Computed values

compound  symmetry  method  calculated band gap [eV]
Ta<sub>4</sub>CaS<sub>8</sub>  No. 194  HSE06  0.0
HfAg<sub>2</sub>F<sub>6</sub>  No. 14  r2SCAN  2.9
ordered Hf<sub>2.5</sub>Ti<sub>2.5</sub>Si<sub>3</sub>  No. 38  r2SCAN  0.0
HgCu<sub>2</sub>GeTeSe<sub>3</sub>  No. 8  HSE06  0.5
Co<sub>6</sub>OF<sub>11</sub>  No. 38  r²SCAN+U  1.2
monoclinic thallium cerium manganese selenide (Tl₂Ce₂MnSe₆)  C2/m, #12  HSE06  1.1
LaMg3Sb3  R-3  r²SCAN+rVV10  1.0
K<sub>8</sub>O<sub>3</sub>Br<sub>2</sub>  No. 12  HSE06  2.1
PtZnF<sub>6</sub>  No. 148  GW (G0W0@r²SCAN)  5.7
yttrium(II) oxide  No. 166  HSE06  0.0
SnThK<sub>2</sub>S<sub>4</sub>  No. 10  HSE06  1.9
ULiNa<sub>2</sub>Cl<sub>6</sub>  No. 146  HSE06  3.4
MnCoSeO<sub>6</sub>  No. 15  HSE06  1.7
K<sub>3</sub>WOS<sub>4</sub>H  No. 31  HSE06  3.3
Ni<sub>4</sub>Ti<sub>3</sub>P<sub>4</sub>  No. 6  r2SCAN  0.0
In5S5Br  Pmn21  HSE06  1.8
Co<sub>7</sub>Sc<sub>4</sub>Si<sub>6</sub>  No. 229  r2SCAN  0.0
bismuth iron oxide  No. 148  HSE06  3.2
SnTiSe<sub>2</sub>  No. 166  HSE06  0.0
C<sub>3</sub>H<sub>12</sub>CuN<sub>2</sub>O<sub>9</sub>S  No. 2  HSE06  4.3
Bi<sub>3</sub>Pt<sub>2</sub>Te  No. 4  r²SCAN+rVV10  0.0
Zn<sub>2</sub>CaF<sub>6</sub>  No. 162  HSE06  7.2
MgMo2O7  P21/c  GW (G0W0@r²SCAN)  6.4
Na3In3VCl8  R-3m  r²SCAN+U+rVV10  1.6